Formula & Symmetry & Case & Method & out-of-plane strain normal to (0001) [%] \\
\hline
NiAs-type aluminum phosphide & P6$_3$/mmc & +1% biaxial strain in the (0001) plane & GGA-PBEsol & -0.652 \\